When H-phase AlTi2C is calculated with r2SCAN meta-GGA, the magnetic moment is 0.0 μ_B/atom.
When LiAlC (space group Pnma) is calculated with r2SCAN meta-GGA, the magnetic moment is 0.0 μ_B/atom.
We ran r2SCAN meta-GGA on rhombohedral TaMgC2 (space group R-3m) and found that its magnetic moment is 0.0 μ_B/atom.
We ran r2SCAN meta-GGA on orthorhombic Ga6GeAs4Te5 (space group Imm2) and found that its magnetic moment is 0.0 μ_B/atom.
When monoclinic VTi4C5 (space group C2/m) is calculated with r2SCAN meta-GGA, the magnetic moment is 0.0 μ_B/atom.
When rhombohedral Cu6NaKS4 (space group R-3m) is calculated with r2SCAN meta-GGA, the magnetic moment is 0.0 μ_B/atom.
When AgCuZnAlSe4 (space group P3m1) is calculated with r2SCAN+rVV10, the magnetic moment is 0.0 μ_B/atom.
When Na16In4SnTe12 (space group I23) is calculated with HSE06 hybrid DFT, the magnetic moment is 0.0 μ_B/atom.
We ran r2SCAN meta-GGA on tetragonal GaZn3Ba (space group I4mm) and found that its magnetic moment is 0.0 μ_B/atom.
We ran GGA-PBEsol on orthorhombic molybdenum borocarbide (Mo2BC) (space group Cmcm) and found that its magnetic moment is 0.0 μ_B/atom.
When hexagonal Nb3Bi2O6 (space group P-62m) is calculated with r2SCAN meta-GGA, the magnetic moment is 0.0 μ_B/atom.
We ran HSE06 hybrid DFT on orthorhombic Bi2PbZnCs4Te2 (space group Pccm) and found that its magnetic moment is 0.0 μ_B/atom.
When rhombohedral Mg17Ba2 (space group R-3m) is calculated with r2SCAN meta-GGA, the magnetic moment is 0.0 μ_B/atom.
When Cu3GeS4 (space group I-42m) is calculated with r2SCAN+rVV10, the magnetic moment is 0.0 μ_B/atom.
We ran r2SCAN meta-GGA on hexagonal Ga4Pt2Sc (space group P6_3/mmc) and found that its magnetic moment is 0.0 μ_B/atom.
We ran r2SCAN+rVV10 on rhombohedral Ge5Te4Se (space group R3m) and found that its magnetic moment is 0.0 μ_B/atom.
We ran r2SCAN+U on AlVWO6 (space group Pbcn) and found that its magnetic moment is 0.0 μ_B/atom.
When orthorhombic Sc2LuNdO6 (space group Pmn2_1) is calculated with r2SCAN meta-GGA (remark: 4f moments left out), the magnetic moment is 0.0 μ_B/atom.
We ran r2SCAN+rVV10 on hexagonal AlScCO (space group P6_3mc) and found that its magnetic moment is 0.0 μ_B/atom.
We ran r2SCAN meta-GGA on K6MgCl8 (space group Cmce) and found that its magnetic moment is 0.0 μ_B/atom.
When trigonal CoTlTe2 (space group P-3m1) is calculated with r2SCAN meta-GGA (remark: the magnetic order is undecided), the magnetic moment is 0.0 μ_B/atom.
When orthorhombic Sc2LiO3 (space group Cmmm) is calculated with r2SCAN meta-GGA, the magnetic moment is 0.0 μ_B/atom.
We ran r2SCAN meta-GGA on monoclinic Nb4CaSr2O8Te (space group P2_1/m) and found that its magnetic moment is 0.0 μ_B/atom.
When orthorhombic vanadium pentoxide (V2O5) (space group P2_12_12_1) is calculated with r2SCAN+U, the magnetic moment is 0.0 μ_B/atom.